Calculated properties

Q: What does DFT (PBEsol) give for nickel on the iridium site in calcium manganese iridium germanide (CaMnIrGe2) [No. 119] (20% Ni)?
A: The unit-cell edge length a is 4.009 Å, the cell parameter along the c axis is 10.62 Å, the ⟨d⟩ from the doped site to its 4 NNs is 2.358 Å and the lattice volume change on a per-atom basis is -0.836 %.